DFT results

rev-vdW-DF2 run on reaction cyclo[CH(Si)CHCHCHCH]* → (Cp)* + Si* on Ni/Si-terminated NiSi(010) (axes b < a < c) finished: d_TS(Si-C), breaking bond = 2.58 angstrom, imaginary frequency of the transition state (magnitude, rigid slab) = 255 cm-1, net charge on the adsorbate at the saddle point (Bader partitioning) = -0.96 e, zero-point energy correction to the forward activation energy = -0.05 eV